Crystal; Symmetry; System; Method; Result
SrLaAu2P2; P-3m1; on the lattice of SrLaPt2P2; vdW-DF3-opt2; density of states within about 0.2 eV of the Fermi energy 0.360 states/eV per atom
Ba-Ni-Li compound BaNi3Li2; P6/mmm; with the lattice vectors of BaNi3Zn2; LAK; "density of states within about 0.2 eV of the Fermi energy 0.434 states/eV per atom; spin polarization near the Fermi level -36.18 %; largest single-site spin moment (m_max) 0.195 Bohr magnetons"
CoSnSi (cobalt tin silicide); F-43m; with the lattice vectors of CoAlSi; DFT-PBEsol; "density of states within about 0.2 eV of the Fermi energy 0.340 states/eV per atom; average Fermi velocity 7.883 10⁵ m/s; largest single-site spin moment (m_max) 0.000 Bohr magnetons; direction-averaged ω_p 6.526 eV; orientation-averaged ρλ product 9.477 10⁻¹⁶ Ω m²"
Ti-Zr-In compound TiZrIn; I4mm; -; HISS; "density of states within about 0.2 eV of the Fermi energy 0.421 states/eV per atom; average Fermi velocity 4.979 10⁵ m/s"
SrAuBi; P-6m2; -; DFT-PBEsol; "density of states within about 0.2 eV of the Fermi energy 0.311 states/eV per atom; average Fermi velocity 4.009 10⁵ m/s"
ordered W0.25Mo0.75Ru; P-6m2; -; DFT-HSE06; "density of states within about 0.2 eV of the Fermi energy 0.628 states/eV per atom; G_Hill 129.3 GPa; isotropic Young's modulus in the Voigt–Reuss–Hill (VRH) scheme 342.0 GPa; single-crystal elastic constant C11 494.3 GPa; single-crystal elastic constant C12 295.8 GPa; single-crystal elastic constant C13 174.5 GPa"
ordered Sn0.5Si0.125Ge0.375; R3m; -; r2SCAN+rVV10+SOC; density of states within about 0.2 eV of the Fermi energy 0.093 states/eV per atom
ErAu5; F-43m; -; DFT-PBEsol; "density of states within about 0.2 eV of the Fermi energy 1.558 states/eV per atom; spin polarization near the Fermi level -71.01 %; largest single-site spin moment (m_max) 2.475 Bohr magnetons"
Ta-Re compound Ta4Re; R-3m; -; DFT-PBEsol; "density of states within about 0.2 eV of the Fermi energy 0.868 states/eV per atom; G_Hill 78.61 GPa; isotropic Young's modulus in the Voigt–Reuss–Hill (VRH) scheme 212.7 GPa; single-crystal elastic constant C11 339.3 GPa; single-crystal elastic constant C12 201.3 GPa; single-crystal elastic constant C13 184.4 GPa"
Nb-Ru compound NbRu3; Pmm2; -; DFT-HSE06; "density of states within about 0.2 eV of the Fermi energy 0.796 states/eV per atom; average Fermi velocity 4.483 10⁵ m/s"
BaPt2Zn2; I4/mmm; +2.25% shear strain between [100] and [001]; DFT-HSE06; "density of states within about 0.2 eV of the Fermi energy 0.270 states/eV per atom; energy relative to the unstrained structure 1.297 meV/atom; τ 0.851 GPa"
Ta-V-Mn compound TaVMn; Imma; -; DFT (LDA); density of states within about 0.2 eV of the Fermi energy 1.080 states/eV per atom
Ag1 Au2 Mg2 Zn1 Zr2; P-4m2; -; r2SCAN+SOC; density of states within about 0.2 eV of the Fermi energy 0.269 states/eV per atom
Nb-Pt-Al compound NbPtAl2; P4/mmm; -; HISS; "density of states within about 0.2 eV of the Fermi energy 0.347 states/eV per atom; average Fermi velocity 5.553 10⁵ m/s"
SnPt2Se6 (tin platinum selenide); P-3m1; +0.5% (0001) biaxial strain; r2SCAN+D3(BJ); "density of states within about 0.2 eV of the Fermi energy 0.093 states/eV per atom; energy relative to the unstrained structure 0.610 meV/atom; average in-plane normal stress (+ tensile, − compressive) 0.812 GPa"
alpha-titanium; -; +0.5% uniaxial deformation along [11-20]; r2SCAN+rVV10; "density of states within about 0.2 eV of the Fermi energy 0.923 states/eV per atom; average Fermi velocity 3.141 10⁵ m/s; energy relative to the unstrained structure 0.062 meV/atom; σ (uniaxial, tension positive) 0.692 GPa"
Hf-Ga-Zn compound Hf2GaZn3; R-3m; -; optB88-vdW; density of states within about 0.2 eV of the Fermi energy 0.822 states/eV per atom
Cu3Ni; Fm-3m; on the lattice of Cu3Al; DFT-PBEsol; "density of states within about 0.2 eV of the Fermi energy 0.447 states/eV per atom; average Fermi velocity 5.491 10⁵ m/s; largest single-site spin moment (m_max) 0.000 Bohr magnetons"
Sc-Mn-Pt compound ScMnPt2; I4/mmm; with the lattice vectors of TiMnPt2; AM05; "density of states within about 0.2 eV of the Fermi energy 0.539 states/eV per atom; average Fermi velocity 3.952 10⁵ m/s; spin polarization near the Fermi level -45.28 %; largest single-site spin moment (m_max) 3.585 Bohr magnetons"
Hf-Zr-Rh compound Hf2ZrRh; P4/mmm; -; DFT-PBEsol; "density of states within about 0.2 eV of the Fermi energy 0.901 states/eV per atom; average Fermi velocity 3.591 10⁵ m/s; G_Hill 55.12 GPa; isotropic Young's modulus in the Voigt–Reuss–Hill (VRH) scheme 145.5 GPa; single-crystal elastic constant C11 201.6 GPa; single-crystal elastic constant C12 121.1 GPa"
Ag-Cu-Pt compound AgCu2Pt; Ama2; -; MS-B86bl; density of states within about 0.2 eV of the Fermi energy 0.361 states/eV per atom
rock-salt zirconium mononitride; -; -1.6% (111) biaxial strain; LAK; "density of states within about 0.2 eV of the Fermi energy 0.325 states/eV per atom; average Fermi velocity 10.15 10⁵ m/s; average in-plane normal stress (+ tensile, − compressive) -7.068 GPa"
CoCu3Al2; Cmmm; -; DFT-r2SCAN; density of states within about 0.2 eV of the Fermi energy 0.588 states/eV per atom
TaTiMoRh; P4mm; -; vdW-DF3-opt2; "density of states within about 0.2 eV of the Fermi energy 0.543 states/eV per atom; average Fermi velocity 3.028 10⁵ m/s"